{"formula": "Sr2MgRhO6", "sg": "I4/m", "case": "(100) surface, 5.5 Å film", "xc": "DFT (r2SCAN)", "remark": "not the ground state", "IP [eV]": 5.60}
{"formula": "ramsdellite TiO2", "sg": "Pnma", "case": "(100) surface, 9.4 Å film", "xc": "hybrid DFT (HSE06)", "IP [eV]": 9.14, "measured": "TiO2 (anatase, I41/amd): ionisation energy = 7.3 eV (valence band maximum relative to vacuum)"}
{"formula": "ZnCdBeTe3", "sg": "#156", "case": "(11-20) face, thickness t = 6.4 Å", "xc": "HSE12", "IP [eV]": 6.00}
{"formula": "ZnCaTeO5", "sg": "#15", "case": "(010) face, thickness t = 9.2 Å", "xc": "BEEF-vdW", "IP [eV]": 6.38}
{"formula": "HgB2C8N8", "sg": "#164", "case": "nanosheet, 1L nanosheet", "xc": "mTASK", "IP [eV]": 10.07}
{"formula": "Sr2CaI6", "sg": "C2/m", "case": "sheet, 1 layer", "xc": "HISS", "IP [eV]": 7.92}
{"formula": "ordered K0.5Na0.5C", "sg": "#62", "case": "(010) face, thickness t = 13.6 Å", "xc": "r2SCAN+D3(BJ)-ATM", "IP [eV]": 4.92}
{"formula": "FrK2H3", "sg": "P-3m1", "case": "(11-20) surface, 8.3 Å film", "xc": "HSE03", "IP [eV]": 3.71}